compound  space group  system  functional  remark  highest-frequency Γ mode without LO–TO splitting [cm^-1]
trigonal NaKCsSb  P-3m1, no. 164  uniaxial [11-20] strain of -3%  DFT-r2SCAN  without LO-TO splitting  160
montroydite (mercury oxide)  Pnma, no. 62  -1% biaxial strain parallel to (001)  rVV10  without LO-TO splitting  530